Calculated properties

rhombohedral HfTi2Se3S3 [R3] by HSE -> calculated band gap 0.6 eV